Computed values

Crystal & Symmetry & Theory & E_f [eV atom⁻¹] \\
\hline
BAl3AsSb3 & P3m1 & r²SCAN & 0.10 \\
trigonal Ni4In3Sn3 & P3m1, #156 & r²SCAN & -0.15 \\
orthorhombic La4NiO8 & Cmmm, #65 & GGA-PBEsol & -2.84 \\
orthorhombic CsNaBi3 & Fmmm, #69 & GGA-PBEsol & -0.19 \\